1. the coincidence interface of B20 CoSi(001) with bcc Ta(110), matched at 6:15 surface cells, rotated by 1°, Ta strained by 2.7% and -3.2%: r²SCAN (remark: not checked against measurements; an idealized interface; the interface was relaxed in a higher electronic state; its electronic or magnetic state is unsure) work of cleaving inside the CoSi, leaving its interfacial layer attached 3.12 J m-2
2. coincidence interface of B20 CoSi(001) with N-terminated TiN(111), 6:15 coincidence cell, rotation angle 0°, TiN strained by 1.5% and -2.4%: GGA-PBEsol (remark: not checked against measurements; an idealized interface; the interface was relaxed in a higher electronic state; its electronic or magnetic state is unsure) work of cleaving inside the CoSi, leaving its interfacial layer attached 4.14 J m-2